| compound | symmetry | functional | formation energy [eV/atom] |
|---|---|---|---|
| Cu-Au-In compound Cu₅Au₃In | Imm2 | SOGGA | -0.05 |